* SrMoNiP$_{2}$ [No. 119], (100)-oriented surface, d$_{slab}$ = 3.9 Å: DFT-PBEsol work function φ 4.1 eV
* BaCu$_{2}$O$_{2}$ [No. 141]: DFT (r2SCAN) median optical excitation energy 5.114 eV
* Mg$_{2}$Cd$_{2}$S$_{2}$TeSe [No. 6]: mTASK hole effective mass (harmonic mean over directions) 0.640 m₀
* Sc4CSe3 [Cmmm], neutral C vacancy, 32-atom cell: hybrid DFT (HSE06) average DOS within approximately ±0.4 eV of the Fermi level 0.314 states/eV per atom
* In$_{3}$Te$_{4}$ [No. 166], substitutional strontium on the indium site (site 1 of 2), site fraction 1/12: rVV10 unit-cell parameter a 4.422 Å, c lattice constant 40.68 Å, average distance from the dopant site to its 6 nearest neighbors 3.273 Å, relative change in mean atomic volume 1.395 %
* TlCuHfSe$_{3}$ [No. 63]: DFT (r2SCAN) computed width of the largest electronic gap close to E$_{F}$ 0.714 eV, computed E$_{LUMO}$ − E$_{HOMO}$ 0.714 eV
* CuGe [No. 194], (11-20)-oriented surface, d$_{slab}$ = 11.3 Å: mBEEF average DOS within approximately ±0.2 eV of the Fermi level 0.379 states/eV per atom
* B19 TiPt [Pmma], (110) surface, 5.9 Å film: DFT (r2SCAN) work function φ 4.2 eV
* Cu$_{2}$ZrS$_{3}$ [No. 12]: DFT-PBEsol (remark: without LO-TO splitting) ω$_{max}$(Γ) 357 cm⁻¹
* Ti$_{2}$TaFe [No. 123], (110)-oriented surface, d$_{slab}$ = 12.6 Å: r2SCAN+rVV10 E$_{surf}$ 2.6 J/m²
* NbWV$_{2}$O$_{8}$ [No. 8], substitutional nitrogen on the oxygen site (site 4 of 8), site fraction 1/24: DFT-PBEsol average DOS within approximately ±0.4 eV of the Fermi level 0.417 states/eV per atom, spin polarisation in the vicinity of the Fermi level 56.56 %, net spin magnetisation per cell 11.99 μB, maximum local spin moment 1.480 μB
* FeCoGa [No. 107]: DFT-PBEsol v$_{L}$ (polycrystal) 5.332 km/s, transverse elastic wave velocity in the polycrystal 2.619 km/s, Debye temperature from elastic wave velocities 387.6 K
* Y3CuO6 [P-1], (110) surface, 11.5 Å film: hybrid DFT (HSE06) E$_{surf}$ 1.1 J/m²
* RuRh$_{2}$NiAl$_{4}$ [No. 38]: SOGGA average DOS within approximately ±0.4 eV of the Fermi level 0.323 states/eV per atom
* PdIn [No. 221], substitutional iron on the palladium site, dopant: Fe, 25%: DFT-PBEsol average DOS within approximately ±0.4 eV of the Fermi level 0.359 states/eV per atom, spin polarisation in the vicinity of the Fermi level -0.46 %, net spin magnetisation per cell 1.851 μB, maximum local spin moment 2.189 μB
* CdZn$_{5}$S$_{5}$Se [No. 8], neutral zinc vacancy defect (site 2 of 5), 36 atoms per supercell: DFT (r2SCAN) average outward relaxation of the first-neighbor shell around the defect 0.003 Å, displacement d$_{max}$ of the most displaced host atom 0.107 Å
* Ti$_{4}$CrCN$_{4}$ [No. 12], neutral nitrogen vacancy defect (next to 2 Cr and 4 Ti), 30 atoms per supercell: hybrid DFT (HSE06) (remark: not the ground state) average DOS within approximately ±0.4 eV of the Fermi level 0.255 states/eV per atom, spin polarisation in the vicinity of the Fermi level -4.84 %, net spin magnetisation per cell 6.955 μB, maximum local spin moment 2.461 μB
* WMoSTe$_{3}$ [No. 156], neutral tungsten vacancy defect (next to 3 S and 3 Te), 48 atoms per supercell, pure elements as reference: rVV10 energy of formation 2.3 eV
* Zr$_{3}$O [No. 167], (10-10)-oriented surface, d$_{slab}$ = 8.1 Å: DFT (r2SCAN) average DOS within approximately ±0.2 eV of the Fermi level 0.629 states/eV per atom
* La2Zn4GaAl3 [C222], Hf substituting for La, 1 in 6: r2SCAN+SOC average DOS within approximately ±0.4 eV of the Fermi level 0.268 states/eV per atom
* In$_{3}$Ga$_{3}$P$_{2}$As$_{4}$ [No. 1], substitutional sulfur on the arsenic site (site 3 of 4), site fraction 1/8: hybrid DFT (HSE06) (remark: doubtful: it includes the strain energy of another functional's geometry) substitution energy E$_{sub}$ 0.4 eV
* BaGe7P12 [R-3], Te substituting for P (site 1 of 2), 1 in 24: MS0 (remark: doubtful: it includes the strain energy of another functional's geometry) substitution energy E$_{sub}$ 1.6 eV
* Ca$_{2}$RhZn$_{3}$ [No. 166], neutral rhodium vacancy defect, 24 atoms per supercell, pure elements as reference: r2SCAN-L energy of formation 2.0 eV
* VNbMo2O10 [P4mm], neutral C interstitial, 28-atom cell: DFT (LDA) average DOS within approximately ±0.4 eV of the Fermi level 0.259 states/eV per atom, spin polarisation in the vicinity of the Fermi level 1.17 %, net spin magnetisation per cell 1.145 μB, maximum local spin moment 0.556 μB
* Sc$_{2}$Ni$_{3}$Zn [No. 194], (10-10)-oriented surface, d$_{slab}$ = 12.9 Å: r2SCAN+rVV10 E$_{surf}$ 2.1 J/m²
* potassium hexafluoroarsenate(V) [No. 166], (11-20)-oriented surface, d$_{slab}$ = 15.0 Å: hybrid DFT (HSE06) computed energy band gap 8.1 eV
* Y$_{2}$InAlN$_{4}$ [No. 6], neutral aluminum vacancy defect, 32 atoms per supercell: DFT (LDA) net spin magnetisation per cell 3 μB, maximum local spin moment 0.436 μB
* Pb$_{2}$CdS$_{2}$Se [No. 1], (010)-oriented surface, d$_{slab}$ = 4.2 Å: HISS IP 5.8 eV
* Mg$_{4}$Au$_{3}$Ga [No. 123], neutral gallium vacancy defect, 32 atoms per supercell: DFT-PBEsol average DOS within approximately ±0.4 eV of the Fermi level 0.276 states/eV per atom
* NbSiC$_{2}$ [No. 31], (100)-oriented surface, d$_{slab}$ = 7.9 Å: MVS average DOS within approximately ±0.2 eV of the Fermi level 0.342 states/eV per atom
* MgCdPt$_{3}$Si [No. 160]: DFT (r2SCAN) volume 16 Å3/atom
* Ga$_{3}$Al$_{2}$BAs$_{6}$ [No. 1], substitutional germanium on the aluminum site (site 1 of 2), site fraction 1/4: DFT (LDA) (remark: doubtful: it includes the strain energy of another functional's geometry) substitution energy E$_{sub}$ 1.6 eV